O vacancy close to the o-HfO₂(100)/a-SiO₂ heterointerface, 1.9 Å into the amorphous SiO2 from interface 1, total charge 0, reaction: Si-Si + H2 → Si-H + H-Si by r²SCAN+rVV10 (remark: one path at one site in one model; may include a change elsewhere in the stack; the products have a lower arrangement; not checked against measurements) => energy of the final state with respect to the neutral site plus free H₂ 0.46 eV